First-principles data

Compound	Space group	Case	Theory	Remark	Result
ZnGaInO$_4$	P2/m, monoclinic	complex formed by a N dopant on an O site and an In vacancy defect, Ga and Zn ordered in rows, charge 0, spin 1, on the In site with 6 O at a mean 2.19 Å and the O site with 1 Ga and 3 In at a mean 2.15 Å, about C1 symmetry, nucleus: O with 2 Ga at 1.87 to 2.19 Å and 2 Zn at 1.95 to 1.97 Å, 3.06 Å from the atom with the most spin	PBEsol on HSE06 geometries	-	isotropic hyperfine interaction with the oxygen-17 nucleus -4.89 MHz; electron–nuclear dipolar coupling constant T for ¹⁷O (A∥ = A$_{iso}$ + 2T) -2.22 MHz; local spin population from Voronoi analysis 0.026 electrons
amorphous SiO$_2$ with a surface OH concentration of 4.1 × 10¹⁴ cm⁻²	-	etch step (*O)2SiF2 + HF(g) + H2O(g) → (*O)SiF3 + *OH + H2O(g) (HF breaking the Si-O back bond, with H2O as the proton's relay), Si site with initial d(Si–F) = 1.58, 1.58 Å and d(Si–O) = 1.59, 1.61 Å, 1.45 nm² supercell	transition-state theory on RPBE//r2SCAN+rVV10	r2SCAN+rVV10 missed its lab check on barriers; one patch of a glass that a learned potential made; one site of one small amorphous model; the products lie above the transition state; the reference surface relaxed to a lower form; the surface is metastable, as it has a lower form	log10(k/s⁻¹) from the adsorbed state at 25 °C -5.9; log10(k/s⁻¹) from the adsorbed state at 250 °C 1.4; log10(k/s⁻¹) from the adsorbed state at 600 °C 5.3